First-principles data

As measured, TiO2 (rutile, P42/mnm) has a mean surface energy of 2.2 J/m² (anhydrous surface). Calculations on the (001) surface plane of TiO2 [#62] (4.5 Å thick layer) with SevenNet-l3i5 (machine-learned potential) yield a surface energy of 0.8 J/m2. Calculations on the (11-20) surface of ScInN2 [P3m1] (5.3 Å film) with PW91 (remark: doubtful: it includes the strain energy of another functional's geometry) yield a surface energy of 1.5 J/m2. Calculations on the (11-20) surface plane of GaAlNAs [#160] (5.3 Å thick layer) with LDA (remark: doubtful: it includes the strain energy of another functional's geometry) yield a surface energy of 0.7 J/m2. Calculations on the (010) surface plane of CrTiZrN3 [#44] (4.4 Å thick layer) with PBE yield a surface energy of 1.1 J/m2.